First-principles data

Crystal & Symmetry & Case & Functional & Remark & E$_{f}$ [eV] \\
\hline
MgCd$_{4}$Zn$_{3}$S$_{8}$ & Cm & neutral Zn on the Cd site (site 3 of 4), 32-atom host supercell, chemical potentials taken from the elemental phases & HSE06 & - & -0.39 \\
GaAl$_{6}$As$_{7}$ & I-4m2 & neutral As vacancy defect (site 4 of 4), 28-atom host supercell, chemical potentials taken from the elemental phases & SCAN+rVV10 & doubtful: it includes the strain energy of another functional's geometry & 4.23 \\
Heusler ZrAu$_{2}$In & Fm-3m & neutral Au vacancy defect, 32-atom host supercell, chemical potentials taken from the elemental phases & r2SCAN-L & doubtful: it includes the strain energy of another functional's geometry & 0.60 \\
FeCoGa$_{2}$ & P4/mmm & neutral Ga vacancy defect, 32-atom host supercell, chemical potentials taken from the elemental phases & r2SCAN & - & 1.04 \\
ordered PbS$_{0.25}$Se$_{0.75}$ & Pmm2 & neutral Cu interstitial, 32-atom host supercell, chemical potentials taken from the elemental phases & PET-OMat-S (machine-learned potential) & doubtful: it includes the strain energy of another functional's geometry & 1.05 \\
Hf$_{4}$FePt & P4/mcc & neutral Pt vacancy defect, 24-atom host supercell, chemical potentials taken from the elemental phases & r2SCAN & - & 3.61 \\
Y$_{2}$ZnAl & Amm2 & neutral Zn vacancy defect, 24-atom host supercell, chemical potentials taken from the elemental phases & PBEsol & - & 1.66 \\
PdNi$_{2}$Si$_{2}$ & P4/mbm & neutral Pd on the Ni site, 30-atom host supercell, chemical potentials taken from the elemental phases & PBEsol & - & 0.28 \\
LaNi$_{2}$Al$_{3}$ & P6/mmm & neutral Ni on the Al site, 36-atom host supercell, chemical potentials taken from the elemental phases & PBEsol & - & 0.61 \\
La3Cu8Zn & P3m1 & neutral La-on-Cu antisite (next to 6 Cu and 6 La), 36-atom cell, from the pure elements & r2SCAN+SOC & doubtful: it includes the strain energy of another functional's geometry & 1.42 \\
TaW3S5Se3 & Pm & neutral S vacancy (site 5 of 5), 24-atom cell, from the pure elements & r2SCAN+D3(BJ)-ATM & doubtful: it includes the strain energy of another functional's geometry & 3.11 \\
YSc$_{4}$In$_{3}$N$_{8}$ & Pm & neutral Sc vacancy defect (site 3 of 4), 32-atom host supercell, chemical potentials taken from the elemental phases & PET-OMat-S (machine-learned potential) & - & 8.56 \\